DFT results

compound	symmetry	method	result
GaIrSe3	Pnma	DFT (r2SCAN)	electrons per atom (filled shells, Ga 4s) 1.1; band centre from the valence band top (filled shells, Ga 4s) -7.04 eV; electrons per atom (filled shells, Ga 4p) 1.7; electrons per atom (filled shells, Ir 5d) 7.7; band centre from the valence band top (filled shells, Ir 5d) -2.40 eV; electrons per atom (filled shells, Se 4p) 4.3
Cl9Cs2Sb2Tl	P-3m1	r2SCAN+rVV10	electrons per atom (filled shells, Cs 5p) 6.0; band centre from the valence band top (filled shells, Cs 5p) -7.69 eV; electrons per atom (filled shells, Tl 6s) 2.0; band centre from the valence band top (filled shells, Tl 6s) -4.95 eV; electrons per atom (filled shells, Tl 6p) 0.5; electrons per atom (filled shells, Sb 5s) 1.9
F12Pu2Rb5	C2/m	r2SCAN+U	electrons per atom (filled shells, F 2p) 5.6; band centre from the Fermi level (filled shells, F 2p) -4.88 eV
BNiRu2Zr	P4/mmm	DFT (r2SCAN)	electrons per atom (filled shells, Zr 4d) 2.8; band centre from the Fermi level (filled shells, Zr 4d) -2.89 eV; electrons per atom (filled shells, Ni 3d) 8.8; band centre from the Fermi level (filled shells, Ni 3d) -2.46 eV; electrons per atom (filled shells, Ru 4d) 7.4; band centre from the Fermi level (filled shells, Ru 4d) -2.81 eV
LaMgGa2	Pnma	DFT (r2SCAN)	electrons per atom (filled shells, Ga 4p) 2.5; band centre from the Fermi level (filled shells, Ga 4p) -2.04 eV
LaPd2ZnAl	P4/nmm	DFT (r2SCAN)	electrons per atom (filled shells, Zn 3d) 10; band centre from the Fermi level (filled shells, Zn 3d) -7.41 eV; electrons per atom (filled shells, Al 3p) 2.1; band centre from the Fermi level (filled shells, Al 3p) -2.66 eV
C14H15NO2	P21	r2SCAN+rVV10	electrons per atom (filled shells, C 2p) 2.8; band centre from the valence band top (filled shells, C 2p) -5.33 eV; electrons per atom (filled shells, H 1s) 0.7; band centre from the valence band top (filled shells, H 1s) -5.94 eV; electrons per atom (filled shells, O 2p) 4.5; band centre from the valence band top (filled shells, O 2p) -4.36 eV
CaMg3Pd4	P4/mmm	DFT (r2SCAN)	electrons per atom (filled shells, Pd 4d) 9.7; band centre from the Fermi level (filled shells, Pd 4d) -3.14 eV
F10MgZr2	C2/c	DFT (r2SCAN)	electrons per atom (filled shells, Zr 4d) 1.4; band centre from the valence band top (filled shells, Zr 4d) -2.87 eV; electrons per atom (filled shells, F 2p) 5.6; band centre from the valence band top (filled shells, F 2p) -1.65 eV
Ge2Na2O7Zr	P-1	DFT (r2SCAN)	electrons per atom (filled shells, Zr 4d) 1.7; band centre from the valence band top (filled shells, Zr 4d) -2.85 eV; electrons per atom (filled shells, Ge 4s) 0.5; band centre from the valence band top (filled shells, Ge 4s) -6.69 eV; electrons per atom (filled shells, Ge 4p) 1.0; band centre from the valence band top (filled shells, Ge 4p) -3.67 eV
Au6BaMg12	R-3m	DFT (r2SCAN)	electrons per atom (filled shells, Ba 5p) 6.0; band centre from the Fermi level (filled shells, Ba 5p) -14.26 eV; electrons per atom (filled shells, Au 5d) 9.8; band centre from the Fermi level (filled shells, Au 5d) -5.08 eV
Au3InLa3Mg2	Amm2	DFT (r2SCAN)	electrons per atom (filled shells, In 5s) 1.3; band centre from the Fermi level (filled shells, In 5s) -5.44 eV; electrons per atom (filled shells, In 5p) 2.5; band centre from the Fermi level (filled shells, In 5p) -2.02 eV
Ho4O7S3Si2	I41/amd	DFT (r2SCAN)	electrons per atom (filled shells, S 3p) 4.8; band centre from the valence band top (filled shells, S 3p) -1.71 eV
Sb4Te3	R-3m	r2SCAN+rVV10	electrons per atom (filled shells, Te 5p) 4.2; band centre from the Fermi level (filled shells, Te 5p) -3.33 eV
C2F9N2Na2O3S2Sb5	P-1	r2SCAN+rVV10	electrons per atom (filled shells, F 2p) 5.6; band centre from the valence band top (filled shells, F 2p) -4.47 eV
AgB2Br8K	R-3	r2SCAN+rVV10	electrons per atom (filled shells, K 3p) 6.0; band centre from the valence band top (filled shells, K 3p) -12.66 eV; electrons per atom (filled shells, Ag 4d) 9.9; band centre from the valence band top (filled shells, Ag 4d) -2.02 eV; electrons per atom (filled shells, B 2p) 2.2; electrons per atom (filled shells, Br 4p) 5.2
FeGaNd3S7	P63	DFT (r2SCAN)	electrons per atom (filled shells, S 3p) 4.7; band centre from the valence band top (filled shells, S 3p) -3.13 eV
Co2FeO24P6V3	P1	r2SCAN+U	electrons per atom (filled shells, P 3p) 1.0; band centre from the valence band top (filled shells, P 3p) -6.94 eV; electrons per atom (filled shells, O 2p) 5.0; band centre from the valence band top (filled shells, O 2p) -4.74 eV
AsCu3	Pm-3m	DFT (r2SCAN)	electrons per atom (filled shells, Cu 3d) 9.7; band centre from the Fermi level (filled shells, Cu 3d) -3.21 eV; electrons per atom (filled shells, As 4s) 1.8; band centre from the Fermi level (filled shells, As 4s) -11.55 eV; electrons per atom (filled shells, As 4p) 4.1; band centre from the Fermi level (filled shells, As 4p) -4.58 eV
B12ClFr3H12	R-3m	DFT (r2SCAN)	electrons per atom (filled shells, B 2p) 2.4; electrons per atom (filled shells, H 1s) 1.0; band centre from the valence band top (filled shells, H 1s) -2.87 eV; electrons per atom (filled shells, Cl 3p) 5.8; band centre from the valence band top (filled shells, Cl 3p) -0.20 eV
BaMgSn	P63/mmc	DFT (r2SCAN)	electrons per atom (filled shells, Ba 5p) 6.0; band centre from the valence band top (filled shells, Ba 5p) -14.13 eV; electrons per atom (filled shells, Sn 5s) 1.7; band centre from the valence band top (filled shells, Sn 5s) -7.03 eV; electrons per atom (filled shells, Sn 5p) 4.4; band centre from the valence band top (filled shells, Sn 5p) -1.47 eV
AgCl6Rb3Tl2	C2/m	r2SCAN+rVV10	electrons per atom (filled shells, Rb 4p) 6.0; band centre from the valence band top (filled shells, Rb 4p) -9.45 eV; electrons per atom (filled shells, Tl 6s) 1.9; band centre from the valence band top (filled shells, Tl 6s) -3.11 eV; electrons per atom (filled shells, Tl 6p) 0.8; electrons per atom (filled shells, Ag 4d) 10
Pd8Si2P	C2/m	DFT (r2SCAN)	electrons per atom (filled shells, Pd 4d) 9.3; band centre from the Fermi level (filled shells, Pd 4d) -3.36 eV; electrons per atom (filled shells, Si 3p) 2.7; band centre from the Fermi level (filled shells, Si 3p) -4.62 eV; electrons per atom (filled shells, P 3p) 3.5; band centre from the Fermi level (filled shells, P 3p) -5.23 eV
Ga3Rh4Ti	P4/mmm	DFT (r2SCAN)	electrons per atom (filled shells, Ga 4p) 2.2; band centre from the Fermi level (filled shells, Ga 4p) -4.61 eV